Computed values

- bimolecular gas-phase exchange HfF4 + SiCl4 → HfClF3 + SiCl3F: ωB97X-D3(BJ) new Hf–Cl bond length in the first product 2.34 Å, Mayer bond order of the new Hf-Cl bond in the first product 1.08, charge on Hf in the first product from Hirshfeld population analysis 0.96 e, new Si–F bond length in the second product 1.58 Å, Mayer bond order of the second product's new silicon–fluorine bond 1.18, q_Hirshfeld(Si) in product 2 0.42 e